* V4GaC3 (space group P63/mmc): PBEsol formation energy -0.61 eV per atom
* Al6Te7Se (space group Pm): PET-OMat-S (machine-learned potential) (remark: doubtful: it includes the strain energy of another functional's geometry) formation energy -0.37 eV per atom
* Ba3La3YO9 (space group R3): r2SCAN formation energy -3.38 eV per atom
* Hf2TiS4Se2 (space group C2/m): r2SCAN+D3(BJ) formation energy -1.68 eV per atom
* Nb2Co3Al (space group P63/mmc): MACE-MPA-0 (machine-learned potential) formation energy -0.33 eV per atom
* AgZnHgGaS2Se2 (space group Cm): PBEsol formation energy -0.41 eV per atom
* Sr2MgBiP (space group Cmc21): PET-OMat-S (machine-learned potential) formation energy -0.89 eV per atom
* Sr2Mg2AgAu3Zn2 (space group C2): r2SCAN (remark: doubtful: it includes the strain energy of another functional's geometry) formation energy -0.48 eV per atom
* Hf6In2N (space group P-3m1): r2SCAN formation energy -0.60 eV per atom
* SrPdSi3 (space group I4mm): LDA (remark: doubtful: it includes the strain energy of another functional's geometry) formation energy -0.62 eV per atom
* FeRuCo8Cu6 (space group Fmmm): PBEsol formation energy 0.18 eV per atom
* Ta2CSb2 (space group R-3m): LDA (remark: doubtful: it includes the strain energy of another functional's geometry) formation energy -0.34 eV per atom
* FePtCu (space group Imm2): r2SCAN (remark: doubtful: it includes the strain energy of another functional's geometry) formation energy -0.19 eV per atom
* La3NTe3 (space group C2/m): r2SCAN+D3(BJ)-ATM formation energy -1.89 eV per atom
* Pd10Sn2Te3Se (space group Amm2): rev-vdW-DF2 formation energy -0.41 eV per atom
* Fe2PtPd (space group P4/mmm): PBEsol formation energy -0.12 eV per atom
* As2SSe2 (space group R-3m), sheet, 1 layer: rev-vdW-DF2 formation energy -0.12 eV per atom
* Sc6RuGe2 (space group P-62m): PBEsol formation energy -0.65 eV per atom
* NbMoCr2C2 (space group P4mm): MACE-MPA-0 (machine-learned potential) formation energy -0.23 eV per atom
* Cr2CoB2 (space group P4/mbm): PBEsol formation energy -0.45 eV per atom
* WSi (space group P4/nmm): PBEsol formation energy -0.34 eV per atom
* Hf3Ni2Zn9 (space group Immm): r2SCAN formation energy -0.26 eV per atom
* Zr3TiNi8 (space group Immm): PBEsol formation energy -0.38 eV per atom
* YRhSb (space group F-43m): r2SCAN formation energy -1.07 eV per atom